{"formula": "GaN(10-10), with one OH on each top Ga and one H on each top N, after replacing 4.1 OH per nm² by F", "case": "0.99 nm² cell", "xc": "r2SCAN+rVV10", "remark": "from a provisional projection", "mean ICOHP per F-Ga bond, added F with 1 Ga neighbors [eV]": -6.93, "mean F-Ga bond order (ICOBI) for added F bonded to 1 Ga": 0.64}